| Formula | Symmetry | Theory | Result |
|---|---|---|---|
| (101)-oriented BeAlH₅ surface | No. 4 | DFT-r2SCAN | ionization potential 7.36 eV |
| (114)-oriented TaMo₇ surface | No. 71 | DFT-r2SCAN | surface energy 3.05 J/m² |
| LiLa₂FeO₆ | No. 148 | r2SCAN+U | bulk modulus 128 GPa |
| MnFe₂Al₃ | No. 123 | DFT-PBEsol | volume 11.8 Å³ per atom |